GeSiO4 (I-4) by DFT-PBE (remark: doubtful) -> harmonic average of the effective mass of holes over crystal directions 5.001 m₀
ordered Sn0.5Ge0.5S (Pmn2_1, no. 31), under 8 GPa pressure by rVV10 -> distance from S to its farthest first-shell neighbor 2.659 Å, relative volume change -14.81 %
Ba2ZrTiO6 (P4/mmm), +1% uniaxial strain along [110] by DFT-PBE -> strain energy per atom 0.971 meV per atom, σ_uniaxial (tensile > 0) 2.377 GPa
CdZn2Se3 (P3m1, no. 156), [11-20] axis strained uniaxially by +0.5% by DFT-PBE -> min. optical phonon freq. at Γ (imag. as negative) 25.73 1/cm
Hf2TiSe3Te3, atomically thin sheet, +0.5% equibiaxial in-plane strain by DFT-PBEsol -> work function Φ 5.0 eV
Au3Pd3Sn2 (Pm, no. 6) by DFT-PBE -> density of states at the Fermi level 0.415 states/eV per atom
Cs2PbO3 (Cmcm, no. 63) by HSE06@PBE -> calculated direct band gap 3.003 eV
ordered GaTe0.5S0.5 (R-3m, no. 166) by PET-MAD-S 1.6 (machine-learned potential) -> mean atomic volume 21 Å^3/atom
rocksalt GdN, under 8 GPa pressure by DFT-PBE -> total magnetic moment per atom 3.5 μB/atom; vs observed: GdN (Fm-3m) at ambient pressure: saturation moment per atom 3.5 μB
SmScNi2Pb (P4_2/mnm, no. 136) by DFT-PBE -> a 7.441 Å, c lattice constant 7.080 Å
rhombohedral Sb (R-3m, no. 166), [11-20] axis strained uniaxially by +0.5% by DFT-PBE -> average transverse strain -0.170 %
cubic perovskite CsCaF3, -1% (001) biaxial strain by DFT (LDA) -> mean atomic volume 17 Å^3/atom
RbBaInP2 (P-4m2) by DFT-PBEsol -> mean atomic volume 39 Å^3/atom
GeSi2O6 (C222, no. 21), +2% (100) biaxial strain by DFT-PBEsol -> a 5.070 Å, lattice constant b 9.266 Å, c lattice constant 5.809 Å, D_calc 2.736 g/cm³, average nearest-neighbor distance ⟨dNN⟩ 1.646 Å, lattice strain perpendicular to the (100) planes -1.980 %
GeSiCSn (Pmm2), at 12 GPa by SCAN -> near-Fermi-level density of states (DOS, window half-width ≈ 0.2 eV) 0.224 states/eV per atom, average vF 9.326 10⁵ m/s
MgMn4S6 (R-3) by DFT-PBE -> total magnetic moment per atom 0.0 μB/atom